[r2SCAN+rVV10, harmonic] BaRu2Sb2 [I4/mmm], element: Sb: square root of the one-axis MSD of antimony atoms at 298 K from vdW-corrected r²SCAN = 0.085 Å
[r2SCAN+rVV10, harmonic] hexagonal BaAuSb [P63/mmc]: square root of the one-axis MSD of antimony atoms at 298 K from vdW-corrected r²SCAN = 0.100 Å
[r2SCAN+rVV10, harmonic] cubic Th3Ni3Sb4 [I-43d], element: Sb: square root of the one-axis MSD of antimony atoms at 298 K from vdW-corrected r²SCAN = 0.069 Å
[r2SCAN+rVV10, harmonic] orthorhombic RuRhSb2 [Pmn21], element: Sb: square root of the one-axis MSD of antimony atoms at 298 K from vdW-corrected r²SCAN = 0.063 Å
[r2SCAN+rVV10, harmonic] rhombohedral SbIO6 [R-3], element: Sb: square root of the one-axis MSD of antimony atoms at 298 K from vdW-corrected r²SCAN = 0.052 Å